DFT results

Calculations on an ordered monolayer of the phosphonic acid C12H27O3P (R-PO(OH)2 → RPO3H* + ½ H2, R = dodecyl) on pristine (111) facet of Al with rev-vdW-DF2 (remark: this kind of calculation missed its lab check) yield a most stable coverage by energy per molecule (among 3.63, 4.15 and 4.84) of 3.63 molecules/nm².

Calculations on Br-doped ZnSe (F-43m, 6.25% of Se sites substituted, 1.4×10²¹ cm⁻³) (periodic neutral impurities, r2SCAN lattice of the undoped host, spin-orbit coupling neglected) with HSE06 on r2SCAN geometries (remark: this method missed its lab check; the sampled k-points may miss some valleys) yield a Fermi level with the valence band maximum set to zero of 3.750 eV, an energy upshift ΔE of the fundamental absorption edge of 1.522 eV, a m*_opt (electrons) of 0.396 m_0 and an unscreened Drude plasma energy of 2.19 eV.